Calculations on Y3Cu2In3 in No. 189 with HSE06 yield a volume of 23 Å³/atom. Calculations on Cs4Ag2PAs in No. 38 (under biaxial strain of -1.6% in the (100) plane) with MGGAC yield a theoretical smallest direct gap of 1.457 eV.